## trigonal Ga2Mo3TiC2 (space group #156), W_Mo (site 2 of 3), on 1 of 12 sublattice sites
DFT (r2SCAN) results
substitution energy: 0.41 eV

## cubic LaN2(1 1 0) (space group #225), 4.1 Å thin film
DFT-LDA results
remark: doubtful: the cells may differ in a second way, such as a distortion that only some of them made, so their differences needn't come from the stated change
work function: 3.29 eV